DFT results

Formula & Space group & System & Method & Remark & Result \\
\hline
Cu₂ThSi₂ & I4/mmm & - & DFT (PBEsol) & - & electronic density of states near the Fermi level (within about 0.2 eV) 0.302 states/eV per atom \\
Heusler Ni₂MnSb (110) surface & - & thickness t = 8.4 Å & DFT (PBEsol) & - & electronic density of states near the Fermi level (within about 0.2 eV) 0.653 states/eV per atom; DOS spin polarization near E_F -9.53 %; maximum atom-resolved spin moment 3.846 Bohr magnetons \\
rocksalt scandium antimonide (001) surface & Fm3̄m & thickness t = 5.9 Å & RPBE & doubtful & electronic density of states near the Fermi level (within about 0.2 eV) 0.132 states/eV per atom \\
TaNbN & P3m1 & (11-20) surface, 7.7 Å film & DFT (PBEsol) & - & electronic density of states near the Fermi level (within about 0.2 eV) 0.618 states/eV per atom \\